At the DFT (LDA) level, ordered CdS0.75Se0.25 (space group I4/mmm) shows a density of electronic states g(E) within roughly 0.2 eV on either side of the Fermi level of 0.246 states/eV per atom.

According to DFT (r2SCAN), CsCl-type CaPd (space group Pm-3m) has a density of electronic states g(E) within roughly 0.2 eV on either side of the Fermi level of 0.370 states/eV per atom.

At the DFT (PBEsol) level, ZrNb2W (space group P4/mmm) shows a density of electronic states g(E) within roughly 0.2 eV on either side of the Fermi level of 1.296 states/eV per atom, a mean Fermi velocity ⟨vF⟩ of 4.194 10⁵ m/s, a G_Hill of 28.24 GPa, a Young's modulus (Voigt–Reuss–Hill average) of 80.17 GPa, a c11 of 251.6 GPa and a c12 of 148.2 GPa.

At the hybrid DFT (HSE06) level, the Rh-Ru compound RhRu3 (space group P63/mmc) (remark: doubtful) shows a density of electronic states g(E) within roughly 0.2 eV on either side of the Fermi level of 0.632 states/eV per atom.

At the DFT (r2SCAN) level, the Nb-W-Pd compound NbW2Pd3 (space group P4/mmm) shows a density of electronic states g(E) within roughly 0.2 eV on either side of the Fermi level of 0.623 states/eV per atom, an intraband plasma frequency ωp (isotropic average) of 5.801 eV, a basal-plane Drude plasma energy ħω_p of 6.005 eV, a direction-averaged resistivity scaling figure of merit (ρ0λ) of 9.428 10⁻¹⁶ Ω m² and an in-plane ρλ product of 8.726 10⁻¹⁶ Ω m².

At the DFT (LDA) level, the Sc-Mg-Pd compound ScMgPd6 (space group P4/mmm) shows a density of electronic states g(E) within roughly 0.2 eV on either side of the Fermi level of 0.922 states/eV per atom.

At the PBEsol+SOC level, the La-Au-Cd compound LaAu2Cd2 (space group I4/mmm) shows a density of electronic states g(E) within roughly 0.2 eV on either side of the Fermi level of 0.512 states/eV per atom.

According to DFT (LDA), BaZnGe (barium zinc germanide) (space group P63/mmc) has a density of electronic states g(E) within roughly 0.2 eV on either side of the Fermi level of 0.289 states/eV per atom.

At the r2SCAN+rVV10 level, Y2Cu2Ga (space group Cmmm) shows a density of electronic states g(E) within roughly 0.2 eV on either side of the Fermi level of 0.598 states/eV per atom.

At the HISS level, Ba3Sr (space group P-6m2) shows a density of electronic states g(E) within roughly 0.2 eV on either side of the Fermi level of 1.255 states/eV per atom.

At the DFT (r2SCAN) level, the Ta-Nb-Au compound Ta3Nb2Au (space group P4/mmm) shows a density of electronic states g(E) within roughly 0.2 eV on either side of the Fermi level of 0.882 states/eV per atom, an intraband plasma frequency ωp (isotropic average) of 5.229 eV, a basal-plane Drude plasma energy ħω_p of 5.791 eV, a c-axis Drude plasma frequency of 3.865 eV, a direction-averaged resistivity scaling figure of merit (ρ0λ) of 9.102 10⁻¹⁶ Ω m² and an in-plane ρλ product of 7.644 10⁻¹⁶ Ω m².

According to DFT (r2SCAN), Ta2NbSi (space group Ama2) has a density of electronic states g(E) within roughly 0.2 eV on either side of the Fermi level of 1.081 states/eV per atom.

According to DFT (r2SCAN), ZrHf3CN3 (space group Pm-3m) has a density of electronic states g(E) within roughly 0.2 eV on either side of the Fermi level of 0.269 states/eV per atom.

According to MS0, the Au-In compound Au3In (space group Pmmn) (+1.5% biaxial strain in the (001) plane) has a density of electronic states g(E) within roughly 0.2 eV on either side of the Fermi level of 0.312 states/eV per atom and a direction-averaged in-plane stress σip (positive for tension) of 1.507 GPa.

At the DFT (PBEsol) level, the Y-Pd-Ag compound Y3PdAg2 (space group P-3m1) (on the lattice of Y3PdZn2) shows a density of electronic states g(E) within roughly 0.2 eV on either side of the Fermi level of 0.661 states/eV per atom.

According to hybrid DFT (HSE06), indium(I) selenide (space group C2/m) (on the lattice of In2Te) has a density of electronic states g(E) within roughly 0.2 eV on either side of the Fermi level of 0.127 states/eV per atom.

At the DFT (PBEsol) level, the Ba-Zn-Ga-Al compound BaZnGa2Al (space group I-4m2) (+2% uniaxial strain along [001]) shows a density of electronic states g(E) within roughly 0.2 eV on either side of the Fermi level of 0.314 states/eV per atom, a strain energy of 1.715 meV atom⁻¹ and an axial stress under uniaxial loading (tensile positive) of 1.303 GPa.

At the MS-B86bl level, the Ni-Al compound Ni7Al (space group I4/mmm) (+1.5% biaxial strain in the (100) plane, other dimensions held) shows a density of electronic states g(E) within roughly 0.2 eV on either side of the Fermi level of 0.943 states/eV per atom, a spin polarisation of the electronic states near the Fermi level of -54.12 % and a largest local magnetic moment (spin contribution) of 0.709 Bohr magnetons.

At the DFT (LDA) level, CaAu2GaGe (space group I4mm) shows a density of electronic states g(E) within roughly 0.2 eV on either side of the Fermi level of 0.377 states/eV per atom.

According to AM05, the Sc-Zr-In compound ScZrIn (space group I4mm) has a density of electronic states g(E) within roughly 0.2 eV on either side of the Fermi level of 0.689 states/eV per atom and a mean Fermi velocity ⟨vF⟩ of 3.752 10⁵ m/s.

According to DFT (r2SCAN), Si5C (space group I-4m2) (+0.75% biaxial strain in the (001) plane) has a density of electronic states g(E) within roughly 0.2 eV on either side of the Fermi level of 0.028 states/eV per atom, a strain energy of 1.249 meV atom⁻¹ and a direction-averaged in-plane stress σip (positive for tension) of 1.630 GPa.

At the hybrid DFT (HSE06) level, hR24-WB3 (space group R-3m) shows a density of electronic states g(E) within roughly 0.2 eV on either side of the Fermi level of 0.083 states/eV per atom.

At the HSEsol level, In4NAs3 (space group P3m1) (on the lattice of In4NP3) shows a density of electronic states g(E) within roughly 0.2 eV on either side of the Fermi level of 0.045 states/eV per atom.

According to hybrid DFT (HSE06), the Mn-Fe-Ga compound MnFe2Ga (space group Fm-3m) (remark: not the ground state) has a density of electronic states g(E) within roughly 0.2 eV on either side of the Fermi level of 0.613 states/eV per atom, a spin polarisation of the electronic states near the Fermi level of -64.88 % and a largest local magnetic moment (spin contribution) of 4.042 Bohr magnetons.

At the optB88-vdW level, InGaNAs (space group Pmn21) shows a density of electronic states g(E) within roughly 0.2 eV on either side of the Fermi level of 0.029 states/eV per atom.

According to DFT (r2SCAN), Mo3ZrCN3 (space group Amm2) has a density of electronic states g(E) within roughly 0.2 eV on either side of the Fermi level of 0.499 states/eV per atom.

According to DFT (PBEsol), the Zr-Rh-Ni-Cu compound ZrRhNiCu (space group Pmmm) (+4.5% uniaxial strain along [001], other dimensions held) has a density of electronic states g(E) within roughly 0.2 eV on either side of the Fermi level of 0.235 states/eV per atom, a mean Fermi velocity ⟨vF⟩ of 3.491 10⁵ m/s, a strain energy of 21.48 meV atom⁻¹ and an axial stress under uniaxial loading (tensile positive) of 10.77 GPa.

At the DFT (PBEsol) level, Co4Al3Ge (cobalt aluminum germanide) (space group P4/mmm) shows a density of electronic states g(E) within roughly 0.2 eV on either side of the Fermi level of 0.526 states/eV per atom, a spin polarisation of the electronic states near the Fermi level of 32.21 %, a G_Hill of 90.78 GPa, a Young's modulus (Voigt–Reuss–Hill average) of 235.2 GPa, a c11 of 275.2 GPa and a c12 of 150.7 GPa.

At the r2SCAN+SOC level, the Ca-Ti-Pt-Sn compound CaTiPt2Sn (space group I-4m2) shows a density of electronic states g(E) within roughly 0.2 eV on either side of the Fermi level of 0.699 states/eV per atom.

At the OFR2 level, Hf2CSn MAX phase (space group P63/mmc) (+2.25% shear strain between [1-100] and [0001]) shows a density of electronic states g(E) within roughly 0.2 eV on either side of the Fermi level of 0.377 states/eV per atom.

According to hybrid DFT (HSE06), Y2Si (yttrium silicide) (space group Cmcm) has a density of electronic states g(E) within roughly 0.2 eV on either side of the Fermi level of 0.235 states/eV per atom.

According to DFT (r2SCAN), the Hf-Zr-Mo-Rh compound HfZrMoRh (space group P4mm) has a density of electronic states g(E) within roughly 0.2 eV on either side of the Fermi level of 0.776 states/eV per atom and a mean Fermi velocity ⟨vF⟩ of 3.493 10⁵ m/s.